Compound, System, Theory, Remark, Result
"Ge(100)-(2×1), with one H on each dimer atom", "etch step (*Ge)GeI3 → *GeI + GeI2(g) (GeI2 leaving; once the site has reacted with 2 HI), 1.28 nm² cell", r2SCAN+rVV10, -, zero-point vibrational energy correction to the barrier -0.02 eV
OH-functionalized amorphous SiO2 (4.1 groups/nm²), "reaction O-H* + O-Al(OMe)2* → (O)2Al(OMe)* + MeOH (later ligand exchange; following O-H* + Al(OMe)3 → O-Al(OMe)2* + MeOH; the grafted Al is bonded to one O and one OH of the surface), simulation cell of area 1.45 nm²", r2SCAN+rVV10, one patch of a glass that a learned potential made, "ΔZPE of the activation barrier -0.14 eV; zero-point contribution to the reaction energy, products at infinite separation -0.05 eV"